DFT results

tetragonal Hf₄MnFe₃ [P4/mmm] by revTPSS => net magnetic moment μ 0.04 μ_B/atom
rhombohedral BaAuCu₂ [R3̄m] by r²SCAN => calculated band gap 0.00 eV
monoclinic Co₃AgCu₄ [Cm], strained +2.25% in shear between [100] and [010] by PET-OMat-S (machine-learned potential) => strain energy Es 0.758 meV/atom, shear stress 0.854 GPa
monoclinic Sr₂BiSbO₆ [C2/m] by PBEsol => isotropic shear modulus μ (Hill approximation) 46.80 GPa, modulus of elasticity (Hill average) 125.5 GPa, Poisson's ratio νH in the Hill approximation 0.341, longitudinal wave velocity of the polycrystalline aggregate 5.345 km s⁻¹, polycrystalline shear wave velocity 2.626 km s⁻¹
orthorhombic TaNbSe [Imma] by r²SCAN+D3(BJ)+SOC (remark: doubtful: it includes the strain energy of another functional's geometry) => E_rel (reference: P4mm ordering, 54% unlike pairs) 0.924 meV/atom
rhombohedral GeSn₆C [R3m], under 2 GPa by PET-OMat-S (machine-learned potential) => cell volume per atom 29.2 A^3/atom
monoclinic Lu₂AlNbO₇ [Cm], ε_biax = -0.8% in the (001) plane by r²SCAN => cell volume per atom 14.1 A^3/atom
orthorhombic RuRhNiCo [Cmm2] by PBEsol => mass density 10.78 g/cm3, mean nearest-neighbour (NN) spacing 2.506 Å, a-axis length 2.664 Å, lattice constant b 4.360 Å, lattice parameter c 8.528 Å, mean bond length between the Co site and its 10 nearest neighbours 2.560 Å
rhombohedral AgF₂H [R3̄m], ε_biax = -1% in the (0001) plane by PBEsol => cell volume per atom 13.7 A^3/atom
In3PAs2 [Pm], Pm order with 44% unlike pairs by PBEsol => bulk modulus B 58 GPa
orthorhombic ordered Ta₀.₅Nb₀.₅N [Imm2] by PET-MAD-S 1.6 (machine-learned potential) => ΔEf -1.37 eV/atom
trigonal Pd₂Zn₃ [P3̄m1], ε_biax = +1% in the (0001) plane by PBEsol => mean density of states in a window of roughly ±0.2 eV centred on EF 0.369 states/eV per atom, strain energy Es 1.498 meV/atom, average of the two in-plane principal stresses (tension taken as positive) 2.009 GPa
cubic Na₃SbTe₄ [I4̄3m] by PBEsol => longitudinal wave velocity of the polycrystalline aggregate 2.370 km s⁻¹, polycrystalline shear wave velocity 1.091 km s⁻¹, Debye temperature (elastic) 116.7 K
rhombohedral USn [R3̄m], +2.4% axial strain along [0001] at fixed cross-section by WC => mean density of states in a window of roughly ±0.2 eV centred on EF 2.193 states/eV per atom, near-EF spin polarization 54.99 %, maximum site-projected spin moment 1.770 Bohr magnetons
trigonal Cd₅ZnSSe₅ [P3m1] by Stillinger-Weber (force field) => isotropic shear modulus μ (Hill approximation) 32.92 GPa, modulus of elasticity (Hill average) 83.21 GPa, stiffness matrix element C11 105.6 GPa, stiffness matrix element C12 39.11 GPa, stiffness matrix element C13 32.77 GPa, stiffness matrix element C33 108.0 GPa
tetragonal Ir₄Cu₃Al [I4/mmm] by PBEsol => min. optical phonon freq. at Γ (imag. as negative) 71.77 1/cm
tetragonal Mn₂B [I4/mcm], ε_biax = +1.5% in the (001) plane by LDA => mean density of states in a window of roughly ±0.2 eV centred on EF 0.784 states/eV per atom
tetragonal Rb₂GeBr₂I₂ [I4/mmm], ε_biax = +1% in the (001) plane by PET-OMat-S (machine-learned potential) => cell volume per atom 42.1 A^3/atom
monoclinic Au₂CdGeS₃Se [Cm] by HSEsol => calculated direct band gap 1.298 eV, harmonic mean of the directional hole effective masses 0.491 m_e
orthorhombic YSn₂ [Cmcm] by PBEsol => cell volume per atom 25.2 A^3/atom
Ti8Ni3Ag [P4/mmm] by PBEsol => bulk modulus B 146 GPa
RhCu3Al6 [P3m1] by mBEEF => cell volume per atom 14.7 A^3/atom
NpI₃, 2D sheet by PBEsol => net magnetic moment μ 1.00 μ_B/atom
cubic Pt₂MnGa [Fm3̄m], at the lattice parameters of Ni₂MnGa by WC => net magnetic moment μ 0.92 μ_B/atom